* a-InZnO (In:Zn = 1:5), In atom (bonded to 5 O; 3.37 Å from the defect) at an O vacancy (charge 0; the missing O was bonded to 1 In and 3 Zn; nearest metals Zn at 1.7 Å, Zn at 1.7 Å, Zn at 1.7 Å, In at 2.5 Å and In at 3.4 Å): r²SCAN (remark: such values missed their lab check, which had only other elements; a learned potential made the glass) quadrupole coupling C_Q of ¹¹⁵In -95 MHz, field-gradient asymmetry η 0.42
* isolated slab with 8 metal-atom layers built from bulk P21/c HfO$_{2}$ in the ($\bar{1}$01) orientation, 3 NH$_{3}$(ads) per side per cell, cell area 35 Å²: r2SCAN+rVV10 (remark: not checked against measurements) spacing between cation layers 1 and 2 (counted from the surface, mean of both faces) 1.889 Å, spacing between cation layers 2 and 3 (counted from the surface, mean of both faces) 2.020 Å, spacing between cation layers 3 and 4 (counted from the surface, mean of both faces) 1.982 Å, spacing between cation layers 4 and 5 (counted from the surface, mean of both faces) 1.974 Å
* gaseous IrCp(chd), name: (1,3-cyclohexadiene)(cyclopentadienyl)iridium: binary-encounter-Bethe (BEB) theory on G0W0 levels//ωB97X-D3(BJ) (remark: not checked against measurements) total electron-impact ionization cross section at 8 eV 0.196 Å², total electron-impact ionization cross section at 10 eV 1.88 Å², total electron-impact ionization cross section at 12 eV 4.19 Å², total electron-impact ionization cross section at 15 eV 8.63 Å², total electron-impact ionization cross section at 20 eV 16.4 Å², total electron-impact ionization cross section at 30 eV 27.2 Å²
* Pd (100) surface, no adsorbates, periodic surface cell, 1.21 nm² in area: rev-vdW-DF2//r2SCAN+rVV10 (remark: its electronic state is in doubt; r2SCAN+rVV10's magnetism here may be an artefact) work function 5.39 eV